DFT results

Formula; Case; Functional; Remark; Result
fluorinated α-Al2O3(0001), with 15.3 F per nm²; ligand transfer F* + GaCl3 → Cl* + GaFCl2, which hands Cl to a top Al atom (originally bonded to 3 O and 3 F), 1.37 nm² cell; r2SCAN+rVV10; "not checked against measurements; a surface atom is also pulled from its site"; reaction energy (from the separated reactants to the adsorbed products, before desorption) 1.62 eV
surface step N₂H₄* + Cl* → NH₂NH* + HCl* on an Ir(111) slab carrying 7.8 preadsorbed Cl atoms per nm²; A = 1.03 nm²; rev-vdW-DF2; "not checked against measurements; the layer rearranges into a higher form than its reference, and a lower one may exist; the search may have missed a lower arrangement of the layer"; reaction energy (each species adsorbed separately) 0.82 eV
amorphous-phase HfAl₂O₅; reaction Hf-O + HCl → Hf-Cl + H-O of one molecule with one Hf-O bond, at one 3.89 Å bond picked for a low transition state and for a low product, with the attacked Hf bonded to 6 O, and the leaving O to 1 Al and 2 Hf at angles of 64°, 67° and 134° to the bond; rev-vdW-DF2 on r2SCAN+rVV10 geometries; "the same calculation in r2SCAN+rVV10 missed its lab check on reaction energies; a learned potential made the glass; other bonds change too; the search is unsure in glasses with a metal; the molecule falls apart with no barrier; the attacked bond doesn't fully break; counted from a lower form of the glass"; reaction energy (from the free gas and the empty glass, negative if favourable) -0.58 eV
the reaction CH3CHCHC* → CH2CHCHC* + H* on Ni/Si-terminated NiSi(010) (axes b < a < c); -; r2SCAN+rVV10//rev-vdW-DF2; not checked against measurements; reaction energy (each species adsorbed separately) -0.09 eV
otherwise H-covered InN(0001); "reaction CH3* + H* → CH2* + H2(g) (elimination from an adsorbed fragment; the group's H leaves with the other site's H) at two neighbouring top atoms (In-CH3 and In-H), H on three top atoms in four, 1.30 nm² cell"; HSE06-D3(BJ)//r2SCAN+rVV10; not checked against measurements; "reaction energy (to the separated products) 1.73 eV; reaction energy (to the separated products, at the best site found) 1.66 eV; reaction energy (to the adsorbed products, before desorption) 1.57 eV; desorption energy of the gaseous product 0.16 eV"
the reaction cyclo[CH(CH3)CH2CH2CH2CH2]* → cyclo[C(CH3)CH2CH2CH2CH2]* + H* on Al-terminated D023-ZrAl3(110); -; optB88-vdW//rev-vdW-DF2; not checked against measurements; reaction energy (each species adsorbed separately) 0.23 eV
the reaction Al(N(CH3)2)Cl2* → Al(N(CH3)2)Cl* + Cl* on Al/Ru-terminated RuAl(110); -; r2SCAN+rVV10//rev-vdW-DF2; "this method puts whole depositions too far uphill; the slab's lower magnetic state isn't used"; reaction energy (each species adsorbed separately) 0.18 eV
the reaction Al(dmap)I* → AlI* + dmap* on Al-terminated Ni2Al3(10-11); dmap: 1-dimethylamino-2-propoxide; optB88-vdW//rev-vdW-DF2; this method puts whole depositions too far uphill; reaction energy (each species adsorbed separately) 0.04 eV
amorphous-phase ZnSnO₃; reaction Sn-O + H2 → Sn-H + H-O of one molecule with one Sn-O bond, for one 2.18 Å bond chosen as representative, with 6 O around the Sn under attack and 1 Zn plus 2 Sn around the leaving O, at 96° and 118° to the bond; r2SCAN+rVV10; "this method missed its lab check on reaction energies; a learned potential made the glass; the search is unsure in glasses with a metal; reducing the cations instead may be far more favourable; the molecule falls apart with no barrier"; reaction energy (from the free gas and the empty glass, negative if favourable) 1.22 eV
loss of one H atom from adsorbed CH₃NCH₂ to the surface, forming CH₃NCH* and H*, on Al-terminated NiAl(100); -; optB88-vdW//rev-vdW-DF2; not checked against measurements; reaction energy (each species adsorbed separately) -0.35 eV
reaction Ni(cyclo[C(CHCH3)CHCHCHCH])* → Ni* + cyclo[C(CHCH3)CHCHCHCH]* on Ni-terminated δ-Ni2Si(100) (axes b < a < c) precovered with 15.3 Si per nm²; A = 1.05 nm²; optB88-vdW//rev-vdW-DF2; this method puts whole depositions too far uphill; reaction energy (each species adsorbed separately) 0.23 eV
hydroxylated hexagonal La2O3(0001), with 10.0 OH per nm²; "reaction O-H* + O-Zr(NMe2)3* → (O)2Zr(NMe2)2* + HNMe2 (later ligand exchange; following O-H* + Zr(NMe2)4 → O-Zr(NMe2)3* + HNMe2; the grafted Zr is bonded to one O and two OH of the surface), 1.20 nm² cell"; rev-vdW-DF2//r2SCAN+rVV10; not checked against measurements; "reaction energy (to the separated products) 0.06 eV; reaction energy (to the adsorbed products, before desorption) -0.53 eV; desorption energy of the gaseous product 0.59 eV"
bare InAs(110); "etch step (*As)(*AsCl)(*Cl)2InCl → the surface without it + InCl3(g) (InCl3 leaving; once the site has reacted with 3 Cl2), 1.57 nm² cell"; HSE06-D3(BJ)//r2SCAN+rVV10; not checked against measurements; reaction energy (to the separated products) 1.65 eV
organosilicate glass (SiCOH) with one methyl group to each Si (modelled as Si22C22O33H66); reaction Si-CH3 + HBr → Si-Br + CH4 of one molecule with one Si-CH3 bond, mean over 3 typical bonds; PBE0-D3(BJ) on r2SCAN+rVV10 geometries; "the same calculation in r2SCAN+rVV10 missed its lab check on reaction energies; the glass is a bond-switching model"; reaction energy (from the free gas and the empty glass, with the by-product removed to the gas, negative if favourable) -1.01 eV
bond scission of adsorbed CH₃CH(CH₃)OH that gives CH₃CH(CH₃)O* and H* on platinum (111); -; rev-vdW-DF2; not checked against measurements; reaction energy (each species adsorbed separately) 0.38 eV
MoF₄* → MoF₃* + F* on Si-terminated Mo₃Si(110) with 17.7 Si/nm² preadsorbed; A = 1.35 nm²; optB88-vdW//rev-vdW-DF2; "this method puts whole depositions too far uphill; the surface itself rearranges; an adsorbed state may be short-lived; the search may have missed a lower arrangement of the layer"; reaction energy (each species adsorbed separately) -1.27 eV